Computed values

Calculations on the initial uptake of tricarbonyl(2,3-dimethylbutadiene)ruthenium with no inhibitor on TiN(111), with a full layer of F in the places of the next N versus methylated amorphous SiO2 (a model of SiOCH), with 2.8 Si-CH3 and 1.4 OH per nm² (under 10 Pa of precursor) with transition-state theory on rev-vdW-DF2//r2SCAN+rVV10 (no better than guessing on published processes) (remark: this method missed its lab check on sticking probabilities; first steps on ideal surfaces, not a film's selectivity; one patch of a glass that a learned potential made; the slab may have a lower form; this approach missed its lab check on selectivity; uptake on F-covered TiN may be too high; uptake on SiOCH may be too low) yield a log10 of the uptake rate on F-covered TiN over that on SiOCH (150 °C) of -6.2.